When Si at the Σ7 (321)[-111] symmetric tilt grain boundary in bcc W (1.06 solute atoms per nm²) is calculated with r2SCAN (remark: this method missed its lab check), the impurity segregation energy at its preferred segregation site, relative to its preferred site in bulk tungsten (negative if bound) is -1.31 eV.